Computed values

rhombohedral KNaLiAg3P2 [#160] by DFT (r2SCAN) (remark: doubtful) → reflectance (589 nm) 39.88 %, k at 589 nm 1.519
Sc3S4 [I-43d] by DFT-PBEsol (remark: without LO-TO splitting) → top zone-centre optical mode 315 cm^-1
trigonal Co3Pt2 [#164], +0.75% isotropic strain within the (0001) plane by DFT-PBEsol → average in-plane stress (tensile positive) 3.804 GPa
monoclinic ordered BiSbS0.5Te2.5 [#10], +0.5% isotropic strain within the (001) plane by B1WC → theoretical VBM–CBM gap 0.59 eV
CO2-III [Cmce], at 8 GPa by rVV10 (remark: doubtful: two programs disagree under rVV10) → theoretical VBM–CBM gap 5.90 eV
Pt8SeS7 [P1], +0.8% uniaxial strain along [010] by DFT (r2SCAN) → theoretical min. direct gap 0.423 eV
C7H9NO2S [P1], at 2 GPa by GW (G₀W₀@PBE) → theoretical VBM–CBM gap 6.17 eV
monoclinic Cr2Fe5Pd3 [#10], applied [001]–[010] shear of +3.38% by DFT-PBEsol (remark: doubtful) → theoretical VBM–CBM gap 0.00 eV
orthorhombic Li3CoC4 [#71] by PBEsol+SOC → magnetic moment 0.03 μB per atom
rhombohedral Sn2Ge5Se7 [#166] by PET-OMAD-S (machine-learned potential) → mean atomic volume 22.7 Å³ per atom
tetragonal TaFeNi2 [#123] by AM05 → mean atomic volume 11.8 Å³ per atom
Bi3SbSeTe5 [Pm], +0.5% biaxial strain in the (001) plane by PBEsol+D3(BJ) → theoretical VBM–CBM gap 0.17 eV